1. GaN, Sr_Ga, charge 0, spin 1/2, about Cs symmetry, nucleus: Ga with 4 N at 1.93 to 1.95 Å, 4.61 Å from the atom with the most spin, mean of 2 alike: DD-PBE0 on HSE06 geometries (remark: rough, as it's sensitive to the k-mesh; the isotropic part lacks core polarization) A_iso(⁶⁹Ga) -3.63 MHz, dipolar hyperfine coupling T(⁶⁹Ga) (A∥ = A_iso + 2T) 3.33 MHz
2. monoclinic Ga2O3, Ca_Ga–C_O, charge 0, spin 1/2, on the O site with 3 Ga at a mean 1.91 Å and the Ga site with 6 O at a mean 2.00 Å, about C1 symmetry, nucleus: Ga with 6 O at 1.90 to 2.08 Å, 4.45 Å from the atom with the most spin: r2SCAN on HSE06 geometries (remark: the isotropic part lacks core polarization; in a test radical the isotropic part was over 25% off the all-electron value) A_iso(⁶⁹Ga) 25.6 MHz, dipolar hyperfine coupling T(⁶⁹Ga) (A∥ = A_iso + 2T) 1.44 MHz